Simulation summary

Compound, Space group, System, Method, Remark, Result
aluminum nitride AlN, -, "vacancy–Ga defect pair (V_N–Ga_Al), net spin 1 μB at charge +2 and 0 μB at charge +1", r²SCAN, -, total mass-weighted distortion ΔQ (+2/+1) 3.00 amu^½ Å; maximum displacement of any atom between the q = +2 and q = +1 geometries 0.37 Å
ZrCl4 adsorption on fluorinated rutile-phase GeO2(110) (5.6 F_t and 5.6 F_br per nm²), -, "coverage 0.93 per nm², intact", r2SCAN+rVV10, not checked against measurements; depends on the slab's thickness, "adsorption energy, defined as E(adsorbate/surface) − E(surface) − E(free adsorbate) -0.60 eV"
the aqueous cleavage of the Ge-Si bond of GeH(OH)2-SiH3 (a cluster model of SiGe) by water (helped by H3PO4), -, "3 further explicit waters, etchant at 1 mol/L, direct path with no adduct", ωB97M-V/SMD//B3LYP-D4, this method missed its lab check; ωB97M-V's barriers for Ge and SiGe are far above those from measured etch rates, "in vacuo electronic energy contribution to the free energy of activation at 25 °C 64.2 kJ/mol; ΔΔG‡_solv (continuum model, 25 °C) 52.7 kJ/mol; zero-point correction to the Gibbs free energy barrier at 25 °C -9.9 kJ/mol; thermal contribution to the activation enthalpy (excluding zero-point energy) at 25 °C -4.7 kJ/mol; −TΔS‡ at 25 °C 63.3 kJ/mol"
reaction ZrCpCl2* + AlH3Cl* → ZrHCpCl2* + AlH2Cl* on Al-terminated D023-ZrAl3(110), -, -, rev-vdW-DF2, -, "dTS(Al-H), breaking bond 2.28 Å; r(Zr···H) of the newly forming bond in the transition structure 3.08 Å; modulus of the imaginary harmonic frequency of the transition structure on a rigid slab 304 cm^-1; transition-state net Bader charge of the adsorbate -2.21 e; ZPE correction to the forward barrier -0.04 eV"
Mo, Im-3m, "randomly placed Ir atoms on Mo sites, 3.0 per 100 lattice sites, atoms at rest, averaged over directions", r2SCAN + Kubo-Greenwood on PBEsol geometries, -, residual electrical resistivity 12.4 μΩ cm; residual resistivity per unit defect concentration 4.1 μΩ cm per % of sites
"fluorinated monoclinic HfO2(-111), with 18.3 F per nm²", -, "intact adsorbed BuSH, coverage 0.76 per nm²", r2SCAN on r2SCAN+rVV10 geometries, "the surface is metastable, as it has a lower form; a bond of the surface opens", "vacuum level (VL) shift due to the adsorbate, referenced to the adsorbate-free surface -0.64 eV"
"Nb_n cluster (n = 4) on silylated α-cristobalite SiO2(101) (OSiMe3 coverage 2.4 nm⁻², OH coverage 2.4 nm⁻²)", -, "lowest form found, unreacted with the surface", PBEsol, the same calculation in r2SCAN+rVV10 missed its lab check; may include a change of the surface itself; an atom lies within the surface; rests on an intact structure that is metastable against reacting with the surface; the program warned about an electronic state, binding energy per atom relative to free atoms (positive = bound) 4.45 eV
interstitial H near the interface of SiO2 on the polar faces of 4H-SiC (model 3), -, "2.3 Å into the 4H-SiC from interface 2, the C face, (000-1), of 4H-SiC against SiO2, bonded to 1 C at charge +1, bonded to 3 Si at charge -1", TASK, one site in one model; its depth differs with its charge; the same calculation in HSE06 missed its lab check, position of the +1/-1 charge transition level relative to the valence-band maximum of 4H-SiC 1.84 eV
ZrC, Fm-3m, Sn on C's site, optB86b-vdW on r2SCAN geometries, not checked against measurements, "defect formation energy of dissolved Sn, carbon chemical potential from diamond, Sn from its bulk 5.64 eV"
the reaction Si2H6* → 2 SiH3* on Ni-terminated δ-Ni2Si(100) (axes b < a < c) precovered with 2.9 CH2CHCH2 per nm², -, 1.05 nm² cell, RPBE//rev-vdW-DF2, "the layer rearranges into a higher form than its reference, and a lower one may exist; the clean surface was searched harder than the layer; only an estimate, as no saddle converged", "transition-state energy relative to that on the clean surface, both referenced to the gas phase 1.52 eV"
(101)-twinned MnP-type NiSi with Ni replaced by Ru at the twin boundary, -, 0.99 solute atoms per nm², PBEsol, not checked against measurements; a lower structure may exist; the solute's site lies off the boundary plane, "ΔE_seg, most stable site, referenced to the like site in bulk NiSi (negative for binding) 0.11 eV"
amorphous In-Ga oxide (In:Ga = 1:1), -, "O atom (bonded to 2 In and 1 Ga; 3.08 Å from the defect) at an O vacancy holding one H (charge +1; as H on metal; the missing O was bonded to 3 In and 1 Ga; nearest metals In at 2.0 Å, In at 2.1 Å, Ga at 2.4 Å, In at 2.6 Å and In at 3.8 Å)", r²SCAN, such values missed their lab check; a learned potential made the glass, electric quadrupole coupling constant C_Q of the O-17 nucleus 4.69 MHz; quadrupolar asymmetry parameter ηQ 0.65
surface reaction CH3NC(CH3)NC_ads → CH2NC(CH3)NC_ads + H_ads on single-crystal Co(0001), -, -, r2SCAN+rVV10//rev-vdW-DF2, not checked against measurements, reaction energy for separately adsorbed reactants and products -0.23 eV
V_As–2F complex near the Al2O3/As-terminated GaAs(001) interface, -, "0.7 Å into the GaAs from interface 1, the upper As-terminated (001) face of GaAs against Al2O3", r²SCAN, one site in one model; the defect moves or rebonds away from this site; includes a wider rearrangement of the stack; not checked against measurements, "−ΔE for the capture of 2 free F atoms, with q = +1 before and after capture 13.21 eV; −ΔE for the capture of 2 free F atoms, with q = 0 before and after capture 12.10 eV; binding energy relative to 2 atomic F (positive if bound), EF = 0 at the GaAs VBM 12.99 eV"
"GaN(10-10), with one NH2 on each top Ga and one H on each top N", -, "band of the rock of NH2 bonded to Ga (the lower in wavenumber of 2 such; one mode per cell) at the reacting site after the step N-H* + HfCl4 → N-HfCl3* + HCl, 1.0 nm² cell", PBEsol, the product may have lower forms, band position (harmonic approximation) 785 cm^-1
bare W(110), -, "band of the skeletal bend at C bonded to three C and Ru (mixed with the rock of CH3 bonded to C; the highest in wavenumber of 3 such; one mode per cell) at the reacting site after the step Ru(dmbd)(CO)3 → Ru(dmbd)(CO)2* + CO* (dmbd = 2,3-dimethylbutadiene), 1.1 nm² cell", PBEsol, such values missed their lab check in r2SCAN+rVV10; the product may have lower forms, band position (harmonic approximation) 581 cm^-1